Simulation summary

Q: What does PBEsol give for Ge<sub>3</sub>Si [P-6m2] (remark: doubtful: the gap is so narrow that the bands may be crossed or inverted)?
A: The computed lowest direct band-gap energy E<sub>dir</sub> is 0.252 eV.

Task: estimate the r2SCAN result for Pb<sub>6</sub>S<sub>2</sub>Se<sub>3</sub>Te [P2/m] (remark: doubtful).
Answer: conduction-band effective mass 0.15 m₀

Task: estimate the PBEsol result for In<sub>2</sub>P<sub>2</sub>S<sub>2</sub>Te<sub>5</sub>Se [P1].
Answer: conduction-band effective mass 1.10 m₀

Task: estimate the mBEEF result for IrSrLiH<sub>6</sub> [F-43m].
Answer: heat of formation -0.57 eV/atom